PBE0-D3(BJ)//ωB97X-D3(BJ) predicts that the electron-impact fragmentation of Ru(NH₂)₃ gas into the positive ion Ru(NH₂)₂⁺ and the negative ion NH₂⁻ (remark: not checked against measurements) has an E_th (thermochemical, 0 K) of 10.02 eV.

r2SCAN+rVV10 predicts that the reaction P-O + H2O → P-OH + H-O of one molecule with one P-O bond in B- and P-doped silica glass with B:P:Si = 3:2:14 (simulated as Si₂₈B₆P₄O₇₅) (at one 1.56 Å bond picked as typical, with the attacked P bonded to 4 O, and the leaving O to 1 P and 1 Si at an angle of 147° to the bond, with the molecule beside it, before it reacts) (remark: the glass is a bond-switching model; other bonds change too) has a net Bader charge of the phosphorus atom under attack of 3.80 e, a Bader charge q(O) of the leaving atom of -1.60 e, a q_Bader(O of the molecule) of -1.38 e and a Bader effective charge of the H atom that undergoes transfer of 0.70 e.